Computed values

Q: What does r2SCAN give for Ta$_3$W$_5$Mo$_4$ [C2/m]?
A: The ρ is 15.73 g cm⁻³, the decomposition energy (negative if stable) is 10 meV atom⁻¹, the cohesive energy per atom is 7.31 eV/atom and the density of states at the Fermi level is 0.35 per eV per atom.